Re_Fe in rhombohedral LiLa₂FeO₆ (lithium lanthanum iron oxide) [R-3] (sublattice concentration 1/4) was studied in r2SCAN+rVV10 (remark: not the ground state), where its calculated largest energy gap near the Fermi level equals 1.222 eV and its calculated E_LUMO − E_HOMO equals 0.019 eV.
Within r²SCAN, In_Ge in tetragonal Mg₂Co₂Ge (magnesium cobalt germanide) [P4/mbm] (25% In substitution) is found to have a c of 4.206 angstrom.
monoclinic Y₃BiTe₂ (yttrium bismuth telluride) [C2/m] was studied in GGA-PBEsol, where its compression modulus equals 65 GPa.
Within GGA-PBEsol, tetragonal Ta₅Mo₄Pt intermetallic [P4/mmm] is found to have an average DOS within approximately ±0.2 eV of the Fermi level of 0.753 states/eV per atom, a shear modulus (VRH average) of 86.77 GPa, an isotropic Young's modulus in the Voigt–Reuss–Hill (VRH) scheme of 233.1 GPa, a single-crystal elastic constant C11 of 387.0 GPa, a single-crystal elastic constant C12 of 188.4 GPa and a single-crystal elastic constant C13 of 165.8 GPa.
Within r²SCAN, tetragonal ScZrInGa intermetallic [P4mm] is found to have a unit-cell parameter a of 3.099 angstrom, a c of 8.460 angstrom, a density ρ of 6.556 g cm⁻³, an average nearest-neighbour interatomic distance of 2.963 angstrom and a minimum distance between any two atoms of 2.906 angstrom.
Neutral V_Cd (next to 4 Se) in trigonal Cd₂HgSeTe₂ [P3m1] (calculated in a cell of 36 atoms) was studied in r2SCAN+D3(BJ) (remark: doubtful: the moment doesn't fit the electron count, so bands are partly filled on this k-mesh), where its cell spin magnetic moment equals 0.973 μ_B and its largest single-site spin moment (m_max) equals 0.127 μ_B.
Within r2SCAN+SOC, the (110) facet of tetragonal Ti₂W intermetallic [I4/mmm] (9.0 Å thin film) is found to have a workfunction of 4.62 eV.
Within r²SCAN, Ge substituting for Sb (site 5 of 5) in In2Al6As3Sb5 [R3m] (1 in 15) is found to have a unit-cell parameter a of 4.283 angstrom, a c of 84.61 angstrom, a mean distance between the dopant and its 4 nearest neighbours of 2.471 angstrom and a relative change in volume per atom of -0.978 %.
monoclinic Zr₆C₅ (zirconium carbide) [C2/m] was studied in mBEEF, where its average DOS within approximately ±0.4 eV of the Fermi level equals 0.249 states/eV per atom.
The (100) surface of Ta2Si [Pnma] (10.1 Å film) was studied in GGA-PBEsol, where its average DOS within approximately ±0.2 eV of the Fermi level equals 0.683 states/eV per atom.
Neutral Pd_Au in tetragonal Pd₅AuIn₄ intermetallic [P4/mmm] (40-atom cell, chemical potentials of the pure elements) was studied in PET-OMat-S (machine-learned potential), where its formation energy equals 0.00 eV.
orthorhombic Zn₂HfO₄ (zinc hafnium oxide) [Pbam] was studied in r²SCAN, where its enthalpy of formation equals -2.54 eV/atom.
Within r2SCAN+rVV10, the (10-10) facet of trigonal Ni₃Au₂CuSn₆ intermetallic [P-31m] (6.1 Å thin film) is found to have a workfunction of 4.46 eV.
Within r²SCAN, neutral Hᵢ in hexagonal LuFe₂ intermetallic [P6₃/mmc] (calculated in a cell of 36 atoms) is found to have an average DOS within approximately ±0.4 eV of the Fermi level of 0.780 states/eV per atom, a spin polarization P close to the Fermi level of -42.21 %, a cell spin magnetic moment of 42.02 μ_B and a largest single-site spin moment (m_max) of 2.301 μ_B.
Within GGA-PBEsol, V5SeS3 [Cm] is found to have an enthalpy of formation of -0.97 eV/atom.
The (010) surface of Ge5S2Se2Te [Cm] (7.8 Å film) was studied in GGA-PBEsol, where its valence band maximum below the vacuum level equals 4.86 eV.
Within r2SCAN+D3(BJ), the (010) facet of monoclinic InAl₂N₃ (indium aluminum nitride) [Cc] (14.6 Å thin film) is found to have a surface energy γ of 2.31 J m-2.
The (001) surface of VMo4 [C2/m] (10.7 Å film) was studied in rMGGAC, where its average DOS within approximately ±0.2 eV of the Fermi level equals 0.720 states/eV per atom.
Zr3Ti2O5 [C2/m] was studied in GGA-PBEsol, where its enthalpy of formation equals -2.62 eV/atom.
The (100) facet of orthorhombic NbNiGe (niobium nickel germanide) [Pnma] (6.2 Å thin film) was studied in optB86b-vdW, where its workfunction equals 4.84 eV.
Within r²SCAN, neutral Teᵢ in hexagonal Sc₃Sb₂Te [P6₃/mmc] (48-atom cell, chemical potentials of the pure elements) is found to have a formation energy of 4.07 eV.
Within r2SCAN+D3(BJ), Fe_V in 1T-VS₂ (11.1% Fe substitution) (remark: doubtful) is found to have an average DOS within approximately ±0.4 eV of the Fermi level of 0.325 states/eV per atom, a spin polarization P close to the Fermi level of 71.46 %, a cell spin magnetic moment of 6.002 μ_B and a largest single-site spin moment (m_max) of 1.418 μ_B.
tetragonal Cs₂CdGeTe₄(100) surface [I-42m] (4.5 Å thin film) was studied in r2SCAN+D3(BJ), where its surface energy γ equals 0.28 J m-2.
monoclinic WMoSSe₃ [P2/m] was studied in HSE06+D3, where its average spacing between adjacent layers equals 6.494 angstrom.